We ran r²SCAN on an O vacancy (charge +1; the missing O was bonded to 2 In and 1 Ga; nearest metals Ga at 1.8 Å, In at 2.5 Å, In at 2.5 Å, Zn at 2.9 Å and Ga at 3.0 Å) in amorphous In-Ga-Zn oxide (In:Ga:Zn = 2:3:1) (remark: not checked against measurements; a learned potential made the glass; it may ionize in a larger cell; this form is never the stable one in HSE06) and found that its square root of the second central moment of the full EPR spectrum due to In, Ga and H hyperfine interactions is 116.9 mT, its root-mean-square width of the entire electron spin resonance spectrum arising from indium, gallium and hydrogen hyperfine interactions (neglecting the nucleus that broadens it most) is 55.6 mT and its normalized participation ratio of the spin density (~170-atom cell) is 0.036.
We ran r²SCAN+rVV10 on polar orthorhombic HfO2 doped with 12.5% Ce (cation-site basis), dopant-ordered by filling adjacent cation planes perpendicular to the Pca2_1 c axis in turn (stress-free, Hf28Ce4O64 cell, single domain, axis 1 the long one and 3 along the polarization as counted from fluorite) (remark: not checked against measurements) and found that its elastic modulus C44 is 92 GPa, its elastic modulus C55 is 85 GPa and its elastic modulus C66 is 125 GPa.